According to RPA@r2SCAN, TaPtS3Se (P3m1) has an E$_f$ of -0.74 eV per atom.